First-principles data

When HgRe2O8 (P-3m1) is calculated with G0W0 with spin-orbit coupling, the calculated Eg is 5.47 eV.